Simulation summary

GGA-PBEsol gives Si-terminated 3C-SiC(111) covered with 1/3 ML each of H, OLi and SH at −3% strain (remark: counted from the hydrogen-terminated face) a surface stress change of -0.483 N/m.
LDA predicts that ⅓ Cl + ⅓ F + ⅓ H on Si(111) at +3% strain (remark: counted from the hydrogen-terminated face) has a surface stress change of -0.0269 N/m.
GGA-PBEsol gives Si(111) terminated with 2/3 CH3 and 1/3 I (remark: counted from the hydrogen-terminated face) a surface stress change of -0.550 N/m.
GGA-PBEsol gives (111)-oriented silicon fully capped with SH and SiH3 groups in a 2:1 ratio (remark: counted from the hydrogen-terminated face) a surface stress change of -0.291 N/m.
LDA gives ⅔ CN + ⅓ SiH3 on the C face of 3C-SiC(111) at +3% strain (remark: counted from the hydrogen-terminated face) a surface stress change of -4.50 N/m.
LDA gives F-terminated diamond (111) under −1% strain (remark: counted from the hydrogen-terminated face) a surface stress change of -3.04 N/m.
LDA gives (2/3 NC + 1/3 As)/3C-SiC(111) (C face, ε = +3%) (remark: counted from the hydrogen-terminated face) a surface stress change of -6.28 N/m.